Computed values

crystal, symmetry, system, theory, average DOS within approximately ±0.2 eV of the Fermi level [states/eV per atom]
Pt2PdIrSi4, Pm, on the lattice of Pt2PdNiSi4, revTPSS, 0.222
Cl2CuI2Sb, "P3m1, No. 156", at 2 GPa, PBE+D3(BJ), 0.601